Computed values

α-Al2O3 (surface orientation (0001), no adsorbates), ordered monolayer of the carboxylic acid C7H5F9O2 (R-COOH → RCOO* + H*, R = 1H,1H,2H,2H-perfluorohexyl, H* on a surface anion), coverage 2.04 molecules nm⁻², 2 per surface cell / r2SCAN+rVV10 on rev-vdW-DF2 geometries (remark: not checked against measurements; includes a rearrangement of the surface; a surface atom has sunk, which raises the work function, and another form may be as low) / SAM formation energy per molecule vs the unfunctionalized surface and gas-phase precursor (negative if exothermic): -3.09 eV
bare Cu(110), ordered monolayer of the phosphonic acid C6H7O3P (R-PO(OH)2 → RPO3H* + ½ H2, R = phenyl), 3.19 molecules per nm², 2 per cell / r2SCAN+rVV10 on rev-vdW-DF2 geometries (remark: not checked against measurements; a thicker slab binds a little more weakly) / SAM formation energy per molecule vs the unfunctionalized surface and gas-phase precursor (negative if exothermic): -2.50 eV